Simulation summary

Compound, Symmetry, experiment, Method, Remark, Bulk modulus [GPa]
YMnC, P42/mmc, -, PBEsol, not the ground state, 111
CaPdCuGa2, I-4m2, -, PET-OMAD-S (machine-learned potential), -, 76
Cd6ZnTe7, R3m, -, MACE-MPA-0 (machine-learned potential), -, 34
Mg6Ir2Ag, P-3m1, -, r2SCAN, -, 87
sodium chloride, R3m, "NaCl (Fm-3m): bulk modulus = 23.8 GPa (302 K, ultrasonic)", MACE-MPA-0 (machine-learned potential), -, 19
Pd5Al, Pmmn, -, r2SCAN, -, 183
La3Mg4Y, P4/mmm, -, PBEsol, -, 38
ReCoGe, P-62m, -, PBEsol, -, 268